Relaxed structures from a DFT study of an adlayer of CH on Al-terminated Al3Ti(110)

They can include metastable forms and reference structures, such as a clean host or a free molecule. Learned potentials proposed many of the starting structures, and made any amorphous part.

A slab (Al66Ti18), relaxed in rev-vdW-DF2 with the first 48 atoms held:
84
Lattice="10.842 0 0 -2.7105 12.9145 0 0 0 22.5" pbc="T T F"
Al 1.355 2.152 6
Al 4.066 2.152 6
Al 6.776 2.152 6
Al 9.487 2.152 6
Al -1.355 6.457 6
Al 1.355 6.457 6
Al 4.066 6.457 6
Al 6.776 6.457 6
Al -1.355 10.762 6
Al 1.355 10.762 6
Al 4.066 10.762 6
Al 6.776 10.762 6
Al 0 0 7.355
Ti 2.711 0 7.355
Al 5.421 0 7.355
Ti 8.132 0 7.355
Ti 0 4.305 7.355
Al 2.71 4.305 7.355
Ti 5.421 4.305 7.355
Al 8.132 4.305 7.355
Al 0 8.61 7.355
Ti 2.711 8.61 7.355
Al 5.421 8.61 7.355
Ti 8.131 8.61 7.355
Al 1.355 2.152 8.71
Al 4.066 2.152 8.71
Al 6.776 2.152 8.71
Al 9.487 2.152 8.71
Al -1.355 6.457 8.71
Al 1.355 6.457 8.71
Al 4.066 6.457 8.71
Al 6.776 6.457 8.71
Al -1.355 10.762 8.71
Al 1.355 10.762 8.71
Al 4.066 10.762 8.71
Al 6.776 10.762 8.71
Ti 0 0 10.066
Al 2.711 0 10.066
Ti 5.421 0 10.066
Al 8.132 0 10.066
Al 0 4.305 10.066
Ti 2.71 4.305 10.066
Al 5.421 4.305 10.066
Ti 8.132 4.305 10.066
Ti 0 8.61 10.066
Al 2.711 8.61 10.066
Ti 5.421 8.61 10.066
Al 8.131 8.61 10.066
Al 1.355 2.153 11.407
Al 4.065 2.153 11.408
Al 6.776 2.152 11.407
Al 9.486 2.153 11.408
Al -1.356 6.457 11.408
Al 1.355 6.458 11.408
Al 4.065 6.457 11.407
Al 6.776 6.457 11.408
Al -1.355 10.762 11.408
Al 1.355 10.762 11.407
Al 4.066 10.762 11.408
Al 6.776 10.762 11.407
Ti 2.711 0 12.782
Ti 8.133 0 12.782
Ti 0.001 4.305 12.782
Ti 5.422 4.305 12.782
Ti 2.712 8.61 12.782
Ti 8.133 8.61 12.783
Al 0.001 0 12.962
Al 5.422 0 12.963
Al 2.712 4.305 12.963
Al 8.133 4.304 12.963
Al 0.001 8.61 12.962
Al 5.422 8.61 12.963
Al 1.357 2.153 14.06
Al 4.067 2.152 14.061
Al 6.778 2.152 14.06
Al 9.488 2.153 14.062
Al -1.354 6.457 14.06
Al 1.357 6.457 14.061
Al 4.067 6.457 14.06
Al 6.778 6.457 14.061
Al -1.354 10.762 14.061
Al 1.357 10.763 14.06
Al 4.067 10.762 14.061
Al 6.777 10.762 14.06
